Computed values

| formula | symmetry | system | theory | thickness for an optical density of 3 at 193 nm [nm] | film's refractive index n at 193 nm | film's extinction coefficient k at 193 nm |
|---|---|---|---|---|---|---|
| Os₂TaGa | Fm3̄m, No. 225 | gap: HSE06 | PBEsol, with independent particles | 36 | 1.77 | 2.89 |
| YPt₂CdBi₂ | I4̄2d, No. 122 | gap: HSE06 | r2SCAN+rVV10, with independent particles | 48 | 1.54 | 2.27 |
| Al₃Ti₄Ta₂NbO₂₀ | Cm, No. 8 | gap: HSE06 | r2SCAN with the gap of HSE06, with independent particles | 89 | 2.18 | 1.18 |
| MnIr₂Al₃ | P3̄m1, No. 164 | gap: HSE06 | r2SCAN, with independent particles | 68 | 2.10 | 1.54 |